CuNbOCl4 in P4/n was studied in the Bethe-Salpeter equation (on r2SCAN's bands), where its lowest singlet exciton binding energy from the Bethe–Salpeter equation equals 0.332 eV, its energy separation from S_1 to the first bright excitonic state equals 163 meV, its E(first non-dark singlet) − E(S_1) equals 163 meV, its total oscillator strength density of the lowest-lying bright exciton equals 1.46 per nm³, its first bright exciton's oscillator strength in its most strongly absorbed polarisation equals 2.2 per nm³ and its E(S_1) − E(T_1) equals 30.6 meV.